Simulation summary

According to r²SCAN, TbB12 (Fm-3m) has a formation energy of -0.27 eV per atom.
According to r²SCANh, CuGaSi₂AsP₃ (P1, triclinic) (remark: without LO-TO splitting) has a highest zone-center phonon frequency of 495 cm⁻¹.